Q: What does r2SCAN meta-GGA give for HfZrCN in No. 156?
A: The electronic density of states near the Fermi level (within about 0.2 eV) is 0.227 states/eV per atom.

Task: estimate the DFT (PBEsol) result for an Ir$_{3}$Co$_{4}$Pt(110) slab in No. 99 (film 9.3 angstroms in thickness).
Answer: electronic density of states near the Fermi level (within about 0.2 eV) 1.494 states/eV per atom, spin polarization near E$_{F}$ -16.39 % and largest on-site spin moment 1.858 μ_B

Q: What does HSE06+D3(BJ) give for a 2D form of In$_{2}$Sb$_{2}$Se$_{3}$Te$_{3}$ in No. 1 (2 monolayers)?
A: The electronic density of states near the Fermi level (within about 0.2 eV) is 0.193 states/eV per atom.

Q: What does HSE12 give for the (10-10) surface of RhCu5 in R32 (7.6 Å film)?
A: The electronic density of states near the Fermi level (within about 0.2 eV) is 0.235 states/eV per atom.

Task: estimate the r²SCAN+rVV10 result for CuGe$_{2}$P$_{3}$ in No. 44.
Answer: electronic density of states near the Fermi level (within about 0.2 eV) 0.048 states/eV per atom

Q: What does HSE06 hybrid DFT give for a V$_{3}$Ga$_{2}$(100) slab in No. 127 (film 6.5 angstroms in thickness)?
A: The electronic density of states near the Fermi level (within about 0.2 eV) is 0.595 states/eV per atom.

Q: What does HSE06 hybrid DFT give for an In$_{2}$Te(010) slab in No. 12 (film 10.9 angstroms in thickness)?
A: The electronic density of states near the Fermi level (within about 0.2 eV) is 0.283 states/eV per atom.

Task: estimate the DFT (PBEsol) result for a WCr(001) slab in No. 74 (film 17.0 angstroms in thickness).
Answer: electronic density of states near the Fermi level (within about 0.2 eV) 0.735 states/eV per atom

Q: What does r²SCAN+SOC give for a TiMo$_{3}$(110) slab in No. 225 (film 6.6 angstroms in thickness)?
A: The electronic density of states near the Fermi level (within about 0.2 eV) is 1.109 states/eV per atom.

Q: What does r2SCAN meta-GGA give for a Ti$_{2}$FePt(110) slab in No. 123 (film 8.1 angstroms in thickness)?
A: The electronic density of states near the Fermi level (within about 0.2 eV) is 0.799 states/eV per atom.

Q: What does rev-vdW-DF2 give for YPd$_{2}$Sn$_{2}$ in No. 129?
A: The electronic density of states near the Fermi level (within about 0.2 eV) is 0.550 states/eV per atom.

Q: What does HSE06 hybrid DFT give for TaMo$_{6}$ in No. 139?
A: The electronic density of states near the Fermi level (within about 0.2 eV) is 0.344 states/eV per atom.